DFT results

At the PBEsol+D3 level, tetragonal Al2BP2As (100) (I-4m2, #119) (thickness t = 3.6 Å) (remark: doubtful: it includes the strain energy of another functional's geometry) shows a surface energy σ of 0.86 J m⁻². At the DFT-PBEsol level, tetragonal AgAuMn (I4mm, #107) (remark: without LO-TO splitting) shows a highest optical phonon frequency at Γ of 192 cm^-1. At the DFT-HSE06 level, tetragonal Rh8Ir (001) (I4/mmm, #139) (thickness t = 5.7 Å) shows a calculated VBM–CBM gap of 0.00 eV. According to DFT-PBEsol, orthorhombic Zn5Pd (Amm2, #38) has a wavenumber of the lowest-lying optical phonon at the Brillouin zone centre (negative if imaginary) of 70.84 cm^-1. According to MACE-MPA-0 (machine-learned potential), a Bi atom occupying a Pt lattice site in Cu3Au-type Pt3Ti (1 in every 24 substituted) has a substitution energy E_sub of 2.73 eV. According to DFT-HSE06, a Pb atom occupying a Mg lattice site in tetragonal Rh3WMg2 (P4/mmm, #123) (1 in every 8 substituted) has a substitution energy E_sub of 0.37 eV. At the DFT (LDA) level, trigonal NbTi3Zr2N6 (P3m1, #156) shows an average DOS within approximately ±0.4 eV of the Fermi level of 0.400 states/eV per atom. At the PET-OMAD-S (machine-learned potential) level, orthorhombic Mo3Nb2Ta (010) (Amm2, #38) (thickness t = 9.6 Å) shows a surface energy σ of 3.16 J m⁻². According to HISS, tetragonal Sc4CNO2 (100) (I4/mmm, #139) (thickness t = 4.5 Å) has a calculated VBM–CBM gap of 0.00 eV. At the DFT-PBEsol level, tetragonal Al4Co5W (101) (P4/mmm, #123) (thickness t = 10.9 Å) shows an average DOS within approximately ±0.2 eV of the Fermi level of 0.774 states/eV per atom. At the r²SCAN+D3(BJ)-ATM level, monoclinic Ga2InAs3 (100) (C2, #5) (thickness t = 18.4 Å) shows a calculated minimum direct band gap of 1.012 eV. At the DFT (LDA) level, the (001) surface of VMo2 (I4/mmm) (4.6 Å film) shows a calculated VBM–CBM gap of 0.00 eV. At the DFT-PBEsol level, the (100) surface of TiRuSi (Pnma) (6.0 Å film) shows an average DOS within approximately ±0.2 eV of the Fermi level of 0.730 states/eV per atom. According to DFT-r2SCAN, monoclinic Zn3Hg12Cd6Te20I (Cm, #8) has a lattice parameter a of 8.030 Å, a lattice parameter b of 13.91 Å and a lattice parameter c of 26.39 Å. According to HSE06+D3(BJ), a two-dimensional structure of orthorhombic GeSeTe (Pmm2, #25) (thickness of 2 layers) has a calculated VBM–CBM gap of 0.00 eV. According to GAM, trigonal ordered In2.5Al0.5N2P (P3m1, #156) has an average DOS within approximately ±0.4 eV of the Fermi level of 0.084 states/eV per atom.